formula	space group	case	functional	net spin moment [μB/atom]
Pt₃MnLa₂As₄	P4̄m2	opposite spins on successive (100) layers	PBEsol	0.00
HfPtVS6	P312	-	sX-LDA	0.12
HNiOF	R3m	parallel spins	r2SCAN	0.50
NiPt₂Mg	P4/mmm	opposite spins on successive (100) layers	r2SCAN	0.00
RhV₂S₄Se₂	P3m1	-	LDA	0.13
GaCo₉Sc₂	P4/mmm	-	LDA	0.86
AlAgCo₂	P4/mmm	-	LDA	0.54
Mn2PtAl3	Pmmm	spins up-up-down-down	PBEsol	0.00
CuNpAsO	P4/nmm	-	LDA	0.77
GaNiCo₂	P4/mmm	up-down-up-down spin configuration	TM	0.00
BiFeO₄	I4₁/a	under an applied pressure of 6 GPa	r2SCAN	0.51
CoPrSi	P4/nmm	-	r2SCAN	0.93
ZnCo₃Re₂	P3̄m1	-	r2SCAN	1.00
Pt₂MnSe₆	C2/m	opposite spins on successive (001) layers	rev-vdW-DF2	0.00
Cs2NaTbCl6	Fm-3m	-	PBEsol+SOC	0.59
CrCu₂Ag₂Te₄	C2/m	-	r2SCAN	0.32